Formula & Space group & Functional & Magnetic moment per atom [μ_B/atom] \\
\hline
intermetallic Ti$_3$NbMo & C2/m, no. 12 & DFT (r2SCAN) & 0.00 \\